Within r2SCAN, BaLaPt₂As₂ in P3̄m1 is found to have an unscreened Drude plasma energy of 3.47 eV, a smallest principal Drude plasma energy ħω_p of 0.57 eV, a lowest bulk plasmon energy of 5.88 eV, a Q_LSP (−ε′/ε″) at 633 nm of 0.02, a solar absorptance of an opaque sample of 54 % and a visible light transmittance of a 10 nm film of 50 %.
C₅H₆N₂O₂S in P1̄ was studied in r2SCAN+rVV10, where its C 2p electron count per atom (filled states) equals 2.9, its normalized first moment of the occupied C 2p projected density of states about the VBM equals -4.43 eV, its H 1s electron count per atom (filled states) equals 0.6, its normalized first moment of the occupied H 1s projected density of states about the VBM equals -5.82 eV, its O 2p electron count per atom (filled states) equals 4.8 and its normalized first moment of the occupied O 2p projected density of states about the VBM equals -2.73 eV.
La2Pd4ZnGa3 in P-4m2 was studied in r2SCAN, where its 5d-projected local density of states at the Fermi level per eV per lanthanum atom equals 1.04, its 4f-projected local density of states at the Fermi level per eV per lanthanum atom equals 0.11, its 4d-projected local density of states at the Fermi level per eV per palladium atom equals 0.25, its 3d-projected local density of states at the Fermi level per eV per zinc atom equals 0.012, its 4s-projected local density of states at the Fermi level per eV per gallium atom equals 0.050 and its 4p-projected local density of states at the Fermi level per eV per gallium atom equals 0.79.
Within r2SCAN, Hf5ZrN4 in C2/m is found to have a bare plasma frequency ω_pl of 3.53 eV, an rms Fermi velocity ⟨v_F²⟩^(1/2) of 3.97 ×10⁵ m/s, a ρ_0 × λ of 16.6 ×10⁻¹⁶ Ω m², a ħω_p,min of 2.65 eV, a maximum Drude plasma frequency of 4.21 eV and a resistivity–mean free path product along the best axis of 11.4 ×10⁻¹⁶ Ω m².
Within r2SCAN, SrAgAu in Pnma is found to have a ⟨V_Bader⟩(Sr) of 19.5 Å³, a ⟨V_Bader⟩(Ag) of 24.6 Å³ and a ⟨V_Bader⟩(Au) of 30.5 Å³.
Ag₆AuGe in Amm2 was studied in r2SCAN, where its Re(ε) at 633 nm equals -17 and its imaginary permittivity ε″ at 633 nm equals 14.
Within r2SCAN, FeGeAsO in Pmc2₁ is found to have a largest local spin moment inside an integration sphere of 3.08 Bohr magnetons and an energy of the lowest competing magnetic order relative to the lowest altermagnetic order of -176 meV per magnetic atom.
Within r2SCAN, SrZn₂ in Imma is found to have a bulk elastic modulus of 40 GPa.